initially bare Mo(211), after adsorbing 16.5 N per nm² (0.97 nm² cell) was studied in r²SCAN+rVV10 (remark: a rebuilt layer, which a real surface needn't reach; from a provisional projection; its electronic state is in doubt; r2SCAN+rVV10's magnetism here may be an artefact), where its mean ICOHP of the intact back bonds to Mo before the modification (surface Mo bonded to 1 N of the added atoms) equals -2.03 eV and its mean ICOHP of the intact back bonds to Mo after the modification (surface Mo bonded to 1 N of the added atoms) equals -1.77 eV.